DFT results

With EV93, we obtain for a sheet of Sr2ZnO2I2 [I4/mmm] (1 layer) an ionization energy of 4.7 eV.
With EV93, we obtain for a free-standing 2D crystal of Mo₂S₃Te (remark: doubtful) an ionization energy of 5.6 eV.
Calculations on the (010) face of ScInN₂ [Pmc2₁] (6.1 Å film) with r2SCAN meta-GGA yield an ionization energy of 5.4 eV.
Calculations on the (112̄0) face of ZnBi₂O₆ [P3̄1m] (10.9 Å film) with vdW-DF2 yield an ionization energy of 8.1 eV.
With DFT-LDA, we obtain for a free-standing 2D crystal of ScSb₅Se₃Te₆ [Cm] (2 layers) (remark: doubtful) an ionization energy of 5.3 eV.
Calculations on the (100) face of Cd₂ZnSeTe₂ [Cmc2₁] (13.2 Å film) with HSE06 hybrid DFT yield an ionization energy of 5.9 eV.
Calculations on the neutral Vac_Li defect in a sheet of LiSnBr₃ (20-atom cell) with TASK (remark: doubtful) yield an ionization energy of 6.0 eV.
With vdW-DF2, we obtain for the (100) surface of Zn5SeTe4 [I-4m2] (4.2 Å film) an ionization energy of 5.6 eV.